Calculated properties

Formula, Symmetry, System, Theory, Remark, Result
bare (0001)-oriented cobalt surface, -, "Cl atom (bonded to 3 Co of the surface) of the adsorbed product of the step BCl3 → BCl2* + Cl*, surface coverage 1.19 nm⁻²", r2SCAN on r2SCAN+rVV10 geometries, the product may have lower forms, "Bader charge on Cl in the ground state -0.53 e; Cl Bader charge (core-hole state, incl. hole charge) -0.04 e; adsorbate Bader electron gain in the core-hole state (overstates charge transfer) 0.59"
Hf at the Σ3 (110) twist grain boundary in bcc Mo, -, one solute atom per 0.84 nm², DFT-r2SCAN, not checked against measurements, "solute energy at the most stable free-surface site on either side of the fracture, relative to substitutional solution in bulk Mo (negative = segregates) -0.68 eV"
amorphous ternary oxide containing indium and zinc in a mole ratio of 1 to 5, -, "O atom (neighbours Zn at 1.99 Å (which has 4 O), Zn at 2.00 Å (4 O), In at 2.09 Å (4 O), In at 2.23 Å (5 O); 2.73 Å from the defect) at interstitial H (charge -1; as H on metal; nearest metals In at 1.8 Å, Zn at 2.7 Å, In at 2.8 Å, Zn at 2.9 Å and Zn at 2.9 Å)", HSE06 on r2SCAN geometries, such values missed their lab check; a learned potential made the glass; usually not the lowest form at this charge; includes a lasting rearrangement of the glass, electric quadrupole coupling constant C_Q of the O-17 nucleus 3.21 MHz; η (EFG) 0.38
perovskite-type CaTiO3 in which strontium replaces 2 of the calcium atoms and hafnium replaces 2 of the titanium atoms in 8 formula units, -, "one quasi-random supercell, relaxed to zero stress, SG Cc", r2SCAN+rVV10, not checked against measurements, VBM O fraction 0.95; normalized projection of the CBM onto Ti atoms 0.86; normalized projection of the CBM onto O atoms 0.06; normalized projection of the CBM onto Hf atoms 0.05
"α-Al2O3 (0001) (hydroxylated, bridging OH: 15.3 nm⁻²)", -, "O atom (bonded to W; accepting an H bond from O) of intact adsorbed WOCl4, surface coverage 0.73 nm⁻²", r2SCAN on r2SCAN+rVV10 geometries, "a bond of the surface opens; less sure, as electrons probably drifted into a level that the hole pulls down", "O Bader charge (core-hole state, incl. hole charge) -0.55 e; adsorbate Bader electron gain in the core-hole state (overstates charge transfer) 0.26"
"restructured α-cristobalite-phase SiO2(101) with NH2 present, following replacement of 3.7 NH2 per square nanometre by F", -, in-plane supercell area: 1.63 nm2, HSE06//r2SCAN+rVV10, "the surface is metastable, as it has a lower form", "change in vacuum level on surface modification, aligned to the potential in the slab interior 1.93 eV"
H interstitial near the Si(111) interface with SiO2, -, "0.8 Å inside the Si at interface 1, bonds to 2 Si in the +1 charge state and to 1 Si in the -1 charge state, Fermi level at Si VBM, against molecular H2", HISS, one site in one model; not checked against measurements, ΔH_f (q = +1) 0.39 eV; ΔH_f (q = 0) 1.67 eV
Y/Ta co-doped orthorhombic Pbcn Hf0.5Zr0.5O2 with 6.25% Y and 6.25% Ta on the cation sites, -, "epitaxially strained to the (001) plane of the polar phase at 0% biaxial strain, in its own lowest-energy orientation, single Hf14Zr14Y2Ta2O64 SQS", HSE06 on r2SCAN+rVV10 geometries, not checked against measurements, "offset of the highest occupied level from that of the polar Pca2_1 film, aligned at the anions -0.35 eV; conduction band edge relative to that of the polar Pca21 film, with levels aligned at the anions 0.09 eV"
amorphous ternary oxide containing indium and gallium in a mole ratio of 1 to 5, -, "Ga atom (bonded to 4 O at 1.81 to 1.88 Å) (the lower in coupling of 2 such), quenched structure 8, no defects", r2SCAN with semicore states, such values missed their lab check; a learned potential made the glass, gallium-71 quadrupolar coupling C_Q 15.2 MHz
MoSi2, I4/mmm, "free-standing 1.17 nm thick (001) film, 9 atomic layers, both faces Si-terminated and cut 1.29 Å above the next Mo layer, with 9.7 N atoms/nm² adsorbed in an ordered layer on the top face, 300 K, current along [110]", PBEsol on rescaled r2SCAN geometries, not checked against measurements, width-normalized ballistic conductance at ΔE_F = -0.2 eV 4.84 G₀/nm; width-normalized ballistic conductance at ΔE_F = -0.1 eV 5.62 G₀/nm; width-normalized ballistic conductance at ΔE_F = +0.1 eV 7.49 G₀/nm; width-normalized ballistic conductance at ΔE_F = +0.2 eV 8.06 G₀/nm
amorphous In-Ga-Zn-O (In:Ga:Zn = 1:1:4), -, "Ga atom (bonded to 4 O at 1.83 to 1.90 Å), quenched structure 6, no defects", LAK on r2SCAN geometries, such values missed their lab check; a learned potential made the glass, gallium-71 quadrupolar coupling C_Q 11.2 MHz
a free-standing (101) film of 6 cation layers cut from tetragonal (P42/nmc) ZrO2, -, "indexed on a 3.6 × 3.6 × 5.2 Å cell, with 2 H2O taken up on each face, doped with 2 Gd for Zr and 1 O vacancy per 45 Å² cell, dopants in the outermost cation layer", PBEsol on r2SCAN+rVV10 geometries, the same calculation in r2SCAN+rVV10 missed its lab check, energy of segregation from the middle of the film (negative if exothermic) -0.539 eV per Gd